First-principles data

RPBE//r²SCAN+rVV10 gives the reaction OH* + AcOH → OAc* + H2O (surface group's replacement) on hydroxyl-terminated hexagonal La2O3(0001) with a surface OH density of 10.0 nm⁻² (1.20 nm² supercell) (remark: not checked against measurements; the product isn't quite the equation's) an energy of the separated products relative to the separated reactants of -0.36 eV, a pre-desorption reaction energy, from separated reactants to adsorbed products of -0.51 eV and an energy of desorption of the gaseous product of 0.14 eV.
RPBE//rev-vdW-DF2 predicts that Al(N(CH3)2)2* + CuCl* → Al(N(CH3)2)2Cl* + Cu* on the Al/Cu-terminated (101) surface of θ-CuAl2 (remark: this method puts whole depositions too far uphill) has a ΔE of reaction with adsorbates at infinite separation of -0.60 eV.
rev-vdW-DF2 predicts that the reaction Rh(Cp)* → Rh(cyclo[CCHCHCHCH])* + H* on Rh(100) (remark: this method puts whole depositions too far uphill; an adsorbate's ring lies on the surface, and has nearly left its metal) has a ΔE of reaction with adsorbates at infinite separation of -0.11 eV.
r²SCAN+rVV10 gives the etch step *SH + *SH → *S + H2S(g) (H2S forming from SH and a neighbouring SH; once the site has reacted with 2 HBr) on bare zinc-blende ZnS(110) (1.22 nm² cell) (remark: not checked against measurements; other bonds change too; the initial surface may have a lower form) an E_rxn to the separated products, best site found of 0.71 eV.
rev-vdW-DF2//r²SCAN+rVV10 gives the reaction O-H* + InMe2(dmp) → O-InMe(dmp)* + CH4 (first ligand exchange; dmp = 3-dimethylaminopropyl) on a-InGaZnO4 at a surface coverage of 6.9 OH/nm² (cell area 1.16 nm²) (remark: not checked against measurements; one patch of a glass that a learned potential made) a reaction energy with reactants and products at infinite separation of -1.92 eV, a pre-desorption reaction energy E_rxn (vs. separated reactants) of -2.17 eV and a volatile by-product desorption energy of 0.25 eV.
rev-vdW-DF2 predicts that the decomposition of adsorbed Mo(NH3)(PF3)2 to adsorbed Mo(NH3)(PF3) and PF3 over the Mo/N-terminated (001) surface of β-Mo2N (remark: this method puts whole depositions too far uphill) has a ΔE of reaction with adsorbates at infinite separation of 0.52 eV.
r²SCAN+rVV10//rev-vdW-DF2 predicts that dissociation of adsorbed CH3C(CH)CH2 into adsorbed CH3CCH2 and CH on Al/Cu-terminated η2-CuAl(001) (axis setting b < c < a) (remark: not checked against measurements) has a ΔE of reaction with adsorbates at infinite separation of 0.78 eV.
RPBE//r²SCAN+rVV10 gives the etch step (*Si)Ge(OH)3 + H2O(g) → *SiH + Ge(OH)4(g) (H2O breaking the last Ge-Si back bond; once the site has reacted with 2 H2O) on H-covered Si0.5Ge0.5(100) surface (2×1, 1 H on each dimer atom) (reacting Ge initially has nearest neighbors O at 1.78, 1.79 and 1.80 Å and Si at 2.39 Å and loses its bond to the one at 2.39 Å, 1.22 nm² cell) (remark: not checked against measurements; may include the relief of strain in an etched pit; one random arrangement of the alloy) a ΔE_rxn with reactants and products at infinite separation of -0.67 eV, an energy change on forming the adsorbed products from the separated reactants of -0.35 eV and a desorption energy E_des of the volatile product of -0.32 eV.
optB88-vdW//rev-vdW-DF2 gives the reaction CH4* → CH3* + H* on Mo(321) precovered with 7.2 CH3 per nm² (supercell area of 1.11 nm²) (remark: not checked against measurements; the search may have missed a lower arrangement of the layer) a ΔE of reaction with adsorbates at infinite separation of -0.27 eV.
r²SCAN+rVV10//rev-vdW-DF2 predicts that Al(N(CH3)2)3* + NiCl2* → Al(N(CH3)2)3Cl* + NiCl* on the Al-terminated NiAl(100) surface (remark: this method puts whole depositions too far uphill) has a ΔE of reaction with adsorbates at infinite separation of 0.09 eV.
optB88-vdW//rev-vdW-DF2 gives the elementary step MoCl4(ads) + H(ads) → MoCl3(ads) + HCl(ads) on tetragonal MoSi2(110) (Mo/Si termination) (remark: this method puts whole depositions too far uphill) a ΔE of reaction with adsorbates at infinite separation of 1.57 eV.
HSE06-D3(BJ)//r²SCAN+rVV10 predicts that the ligand transfer O* + SOBr2 → O-SOBr* + Br*, which hands Br to a top Zn atom (originally bonded to 3 O) on bare wurtzite ZnO(10-10) (1.34 nm² cell) (remark: not checked against measurements) has a reaction energy relative to the separated reactants, at the most favorable site found of -3.36 eV.
RPBE//r²SCAN+rVV10 predicts that the etch step (*Br)(*P)InBr2 → the surface without it + InBr3(g) (InBr3 leaving; once the site has reacted with 3 Br2) on clean InP(110) surface (1.47 nm² supercell) (remark: not checked against measurements) has a reaction energy to the separated products of 0.38 eV and a ΔE_des of the gaseous product of 0.70 eV.
rev-vdW-DF2 predicts that the decomposition of adsorbed Ta(NH2)I3 to adsorbed Ta(NH)I3 and adsorbed H on the nitrogen-terminated (10-11) face of ε-TaN (remark: this method puts whole depositions too far uphill; a pose with a barely broken bond is lower) has a ΔE of reaction with adsorbates at infinite separation of -0.04 eV.
rev-vdW-DF2 predicts that the bond-breaking step that turns adsorbed HfH(NH)F into adsorbed Hf(NH)F plus hydrogen adatom on Hf/N-terminated HfN(100) (remark: this method puts whole depositions too far uphill) has a ΔE of reaction with adsorbates at infinite separation of 0.43 eV.
rev-vdW-DF2//r²SCAN+rVV10 gives the etch step *SnF2 + HF(g) → *SnF2-F + H (on 1 O) (HF splitting its H-F bond; once the site has reacted with 2 HF) on adsorbate-free rutile SnO2(110) (cell area 1.29 nm²) (remark: not checked against measurements; sensitive to the slab's thickness) an energy change on forming the product from the separated reactants of 0.33 eV.
optB88-vdW//rev-vdW-DF2 gives the bond-breaking step that turns adsorbed SiCl3 into adsorbed SiCl2 plus chlorine adatom on Si/Ti-terminated Ti5Si3(0001) (remark: not checked against measurements; the program warned about an electronic state) a ΔE of reaction with adsorbates at infinite separation of -1.48 eV.
HSE06-D3(BJ)//r²SCAN+rVV10 gives the reaction PH2* → PH* + H* (decomposition of an adsorbed fragment; the group's H moves to a surface Si atom that is bonded to its site) at the two atoms of one dimer (Si-PH2 and bare Si) on otherwise H-covered cubic SiC(001)-2×1 (3C polytype) (1.52 nm² supercell) (remark: not checked against measurements; the reference surface relaxed to a lower form) a reaction energy ΔE of -0.34 eV.
rev-vdW-DF2 predicts that hydrogen loss from adsorbed CH3N (CH3N* → CH2N* + H*) on the Ni/Si-terminated NiSi(010) slab with bulk axes b < a < c (remark: not checked against measurements) has a ΔE of reaction with adsorbates at infinite separation of 0.47 eV.
RPBE//r²SCAN+rVV10 predicts that the etch step *WF5 + *F → WF6(g) (the W is an adatom, and takes F from the terrace) on W(110) bearing 3.5 terrace F per nm² (1.13 nm² supercell) (remark: not checked against measurements) has a reaction energy to the separated products of 1.47 eV, a reaction energy to the adsorbed product in its most stable configuration found of 1.15 eV and an energy to desorb the gaseous product from its lowest-energy adsorbed form found of 0.33 eV.
rev-vdW-DF2 predicts that cyclo[C(CH3)CH2CH2CH2CH]_ads → cyclo[C(CH3)CH2CH2CHCH]_ads + H_ads at the iridium (100) surface (remark: not checked against measurements) has a ΔE of reaction with adsorbates at infinite separation of -0.49 eV.
ωB97M-V//r²SCAN+rVV10 gives the ligand transfer F* + NbCl5 → Cl* + NbFCl4, which hands Cl to a top Hf atom (originally bonded to 5 F and 3 O) on fluorinated monoclinic HfO2(-111), with 18.3 F per nm² (1.31 nm² cell) (remark: not checked against measurements; the product has a lower form; the starting site has a lower form; the surface is metastable, as it has a lower form) an E(separated products) − E(most strongly bound state found) of 1.85 eV.
RPBE//rev-vdW-DF2 predicts that the reaction Al(N(CH3)2)3Cl* → Al(N(CH3)2)3* + Cl* on Al-terminated D023-ZrAl3(110) (remark: this method puts whole depositions too far uphill) has a ΔE of reaction with adsorbates at infinite separation of -0.61 eV.
rev-vdW-DF2 on r²SCAN+rVV10 geometries predicts that the reaction Hf-O + H2 → Hf-H + H-O of one molecule with one Hf-O bond in amorphous HfAl2O5 (at one 2.11 Å bond picked as typical, with the attacked Hf bonded to 7 O, and the leaving O to 2 Al and 1 Hf at angles of 100° and 101° to the bond) (remark: the same calculation in r2SCAN+rVV10 missed its lab check on reaction energies; a learned potential made the glass; other bonds change too; the search is unsure in glasses with a metal; the attacked bond doesn't fully break) has an energy change on reaction, starting from the free gas and the gas-free glass (negative when favoured) of 2.24 eV.